Simulation summary

With r2SCAN, we obtain for ZrTi2VSi4 (Pmmm) (at 12 GPa) a unit cell dimension a of 3.532 Å, a b of 4.157 Å, a c-axis length of 7.511 Å, a density of 5.275 g/cm^3, an average nearest-neighbor distance of 2.542 Å and a shortest Si nearest-neighbour distance of 2.498 Å.